## silica(100) (P41212)/FeCo(110) interface
r²SCAN+rVV10 results
remark: this method missed its lab check
clamped-ion relative permittivity of the film in the thickness direction: 2.27

## calcium fluoride (110)/titanium nitride (100) interface
r²SCAN+rVV10 results
remark: this method missed its lab check
clamped-ion relative permittivity of the film in the thickness direction: 2.21

## Pbca HfO2(001) on Fm-3m Ni(100)
r²SCAN+rVV10 results
remark: this method missed its lab check
clamped-ion relative permittivity of the film in the thickness direction: 4.77

## rhombohedral gallium oxide (0001)/molybdenum(111) interface
r²SCAN+rVV10 results
remark: carriers leaked into the film; this method missed its lab check
clamped-ion relative permittivity of the film in the thickness direction: 3.97